| Crystal | Symmetry | System | Theory | Remark | ΔE_sub [eV] |
|---|---|---|---|---|---|
| Cu3AsS4 | P-43m, no. 215 | Pd_As, 1 in 4 | r²SCAN+rVV10+SOC | - | 0.1 |
| Ge5Si9C2 | Pm, no. 6 | In_Si (site 4 of 9), 1 in 18 | SCAN | doubtful: it includes the strain energy of another functional's geometry | 1.4 |
| Ru4Zr3Sc | R-3m, no. 166 | Nb_Sc, 1 in 4 | r²SCAN | - | 0.8 |
| D019 SnNi3 | - | Fe_Sn, 1 in 6 | PET-OMat-S (machine-learned potential) | - | 0.9 |
| Zn2IrMg | I4/mmm, no. 139 | Pt_Ir, 1 in 9 | GGA-PBEsol | - | -0.9 |
| Ga4NiSc | P21/m, no. 11 | Pb_Ga (2-fold site), 1 in 16 | HSE | - | 1.2 |
| platinum ditelluride | P-3m1, no. 164 | Pb_Pt, 1 in 9 | OFR2 | doubtful: it includes the strain energy of another functional's geometry | 1.7 |
| Al6PAs4Sb | Pm, no. 6 | Se_Sb, 1 in 4 | HSE | doubtful: it includes the strain energy of another functional's geometry | -0.4 |
| Ir2Ti3Si3 | Cmcm, no. 63 | Ag_Ir, 1 in 12 | HSE | doubtful: it includes the strain energy of another functional's geometry | 2.7 |
| AlB2-type magnesium diboride | - | C_B, 1 in 48 | GGA-PBEsol | - | 0.1 |
| A7 antimony | - | Pt_Sb, 1 in 32 | BEEF-vdW | doubtful: it includes the strain energy of another functional's geometry | 0.2 |
| Zn2CdTe3 | Cc, no. 9 | Hg_Cd, 1 in 6 | r²SCAN+D3(BJ)-ATM | doubtful: it includes the strain energy of another functional's geometry | 0.7 |
| NbCl3I | C2/m, no. 12 | Se_Cl (2-fold site), 1 in 18 | rVV10 | doubtful | 1.7 |
| Al2GaInO6 | R3m, no. 160 | Pb_In, 1 in 4 | SevenNet-l3i5 (machine-learned potential) | - | 2.8 |
| Cu2O | Pn-3m | Na substituting for Cu, 1 in 16 | GGA-PBEsol | - | -1.3 |
| Cd3PbS4 | Cm, no. 8 | N_S (next to 3 Cd), 1 in 16 | SevenNet-l3i5 (machine-learned potential) | - | 2.6 |